DFT results

According to ωB97X-D3(BJ), the transition state of the gas-phase protolysis Sc(Me-amd)Cp2 + HI → Sc(Me-amd)CpI + CpH (singlet path; Me-amd: N,N'-dimethylacetamidinate) has a H-C distance (forming bond) of 1.50 Å and a H-C Mayer bond order (forming bond) of 0.29.
At the ωB97X-D3(BJ) level, the gas-phase TS for protolytic formation of BF3 from BF2CH3 and HF with release of CH4 (singlet-state reaction) shows a H-C distance (forming bond) of 1.40 Å and a H-C Mayer bond order (forming bond) of 0.38.
According to ωB97X-D3(BJ), the transition state of the gas-phase protolysis TaH3Cp2 + HCOOH → TaH3(HCOO)Cp + CpH (singlet-state reaction) has a H-C distance (forming bond) of 1.33 Å and a H-C Mayer bond order (forming bond) of 0.51.
At the ωB97X-D3(BJ) level, an intermediate of the gas-phase protolysis Ru(C2H5)Cp(CO)2 + CH3CH(CH3)OH → Ru(CH3CH(CH3)O)Cp(CO)2 + C2H6 (singlet, in which the incoming O or N is bound to a CO's carbon, off the path) shows a H-C distance (bond that the reaction forms) of 1.14 Å and a H-C Mayer bond order (bond that the reaction forms) of 0.78.